{"formula": "KNaLiAu3P2", "sg": "R3m, rhombohedral", "xc": "HSE06", "remark": "doubtful: it includes the strain energy of another functional's geometry", "ΔH_mix relative to KNa2Au3P2 (R-3m) and KLi2Au3P2 (R-3m) [meV per atom]": 1.158}